{"formula": "Ga3Zn3Cd2", "sg": "R32, rhombohedral", "case": "(0001) biaxial strain, ε = +1%", "xc": "HSE06", "volume [Å^3/atom]": 18.8}
{"formula": "AlGa5N3P3", "sg": "Cm, monoclinic", "xc": "PET-MAD-S 1.6 (machine-learned potential)", "lowest ω_opt(Γ) (< 0 if imaginary) [1/cm]": 86.75}
{"formula": "SiH4", "sg": "C2/c, monoclinic", "xc": "HSE06+D3", "onset energy of strong light absorption (abs. coeff. 10/μm) [eV]": 8.204, "spectral reflectance at 589 nm [%]": 4.217, "refractive index at 589 nm": 1.517, "absorption index k at 589 nm": 0.000, "refractive index at 193 nm": 1.763, "absorption index k at 193 nm": 0.000}
{"formula": "Al3Cr", "sg": "I4/mmm, tetragonal", "case": "uniaxial [001] strain of +2%", "xc": "SOGGA11", "remark": "not the ground state", "calculated band gap E_g [eV]": 0.00}
{"formula": "Sn3As4", "sg": "P-43m, cubic", "case": "external pressure of 1 GPa", "xc": "r2SCAN", "calculated band gap E_g [eV]": 0.84}
{"formula": "Al5P2As3", "sg": "I-4m2", "case": "at 1 GPa", "xc": "RS-DDH", "median optical transition energy E_med [eV]": 5.581}
{"formula": "GaY2Sc2N5", "sg": "R-3m, rhombohedral", "xc": "r2SCAN", "bulk modulus B [GPa]": 192}
{"formula": "Li6Mg2Sr", "sg": "Immm, orthorhombic", "xc": "PBEsol", "volume [Å^3/atom]": 24.9}